Formula  Case  Method  Remark  Trap energy ET − EV for the 0/-1 transition, referenced to the Si valence band [eV]  (0/-1) charge transition level below the CBM of Si [eV]  Defect level (0/-1) above EV of a-SiO2 [eV]  (0/-1) charge transition level below the CBM of amorphous SiO2 [eV]
H_i near the SiO2/Si(001) interface in model 2  0.1 Å into the Si from interface 1, bonded to 2 Si at charge +1, bonded to 1 Si at charge -1  HSE06  one site in one model; a metastable level; includes a wider rearrangement of the stack; its rebonding leaves an atom further out short of a bond; this method missed its lab check  0.67  0.46  4.43  3.04